Simulation summary

With rVV10, we obtain for the point defect Sn_{Sb} (site 6 of 6) in Sb₆Se₂Te₇ (space group P1, triclinic) (1 out of 12) an a of 4.304 Å, a b-axis length of 10.47 Å, a lattice parameter c of 11.46 Å, an avg. dopant–NN distance (6 neighbors) of 3.149 Å and an atomic volume change ΔΩ/Ω_0 of -0.224 %. With PET-OMat-S (machine-learned potential), we obtain for CrPd3Pt (space group Cm) an arithmetic mean of the Voigt and Reuss shear moduli of 65.47 GPa, a VRH-averaged elastic modulus E of 168.2 GPa, a ΔH_mix relative to CrPd₄ (I4/m) and CrPt₄ (I4/m) of -9.881 meV/atom, a ν_H of 0.285, a polycrystalline longitudinal sound velocity of 4.154 km s⁻¹ and a v_t (polycrystal) of 2.279 km s⁻¹. Calculations on the point defect Pb_{Si} (next to 4 Si) in ordered Si₀.₅Sn₀.₅ (space group I-4, tetragonal) (1 out of 15) with r2SCAN yield an a of 9.557 Å, a lattice parameter c of 6.048 Å, an avg. dopant–NN distance (4 neighbors) of 2.653 Å and an atomic volume change ΔΩ/Ω_0 of 2.770 %. Calculations on an AlRbS₂(110) slab (space group Ama2, orthorhombic) (5.2 Å slab) with HSE12+SOC yield an E_vac − E_VBM of 6.00 eV.